Within HSE06 + spin-orbit coupling, the junction between Si0.65625Ge0.34375 and Si, strained to Si0.9375Sn0.0625 (001) is found to have a band offset CBM(Si) − CBM(Si0.65625Ge0.34375) of -0.291 eV, a band offset VBM(Si0.65625Ge0.34375) − VBM(Si) of 0.203 eV, a theoretical band gap of Si0.65625Ge0.34375 of 1.01 eV and a theoretical band gap of Si of 0.918 eV.